Computed values

| Formula | Space group | Method | Result |
|---|---|---|---|
| monoclinic Gd$_{3}$O$_{8}$Re | #14 | r2SCAN | m*$_{h}$,a 7.0 mₑ; m*$_{h}$,b 11 mₑ; hole effective mass perpendicular to the ab plane 32 mₑ |
| rhombohedral AlCr$_{3}$Nb$_{2}$ | #166 | r2SCAN | EFG tensor eigenvalue V$_{zz}$ for Nb -0.81 ×10²¹ V/m²; EFG asymmetry parameter η at the Nb site 0.00; magnitude of C$_{Q}$(Nb) 6.26 MHz; highest-frequency Nb NQR line 1.04 MHz; EFG tensor eigenvalue V$_{zz}$ for Cr 2.66 ×10²¹ V/m²; EFG asymmetry parameter η at the Cr site 0.03 |
| trigonal Al$_{2}$C$_{2}$La | #164 | r2SCAN | La 5d electron count per atom (filled states) 2.1; La 4f electron count per atom (filled states) 0.2; barycentre of the filled part of the La 4f band referenced to the Fermi energy -2.25 eV; Al 3p electron count per atom (filled states) 1.5; C 2p electron count per atom (filled states) 3.7; barycentre of the filled part of the C 2p band referenced to the Fermi energy -3.32 eV |
| hexagonal CsGaO$_{4}$Si | #173 | r2SCAN | convex hull distance ΔE$_{hull}$ 27 meV atom⁻¹; cohesive energy 5.33 eV atom⁻¹; density 4.23 g/cm3 |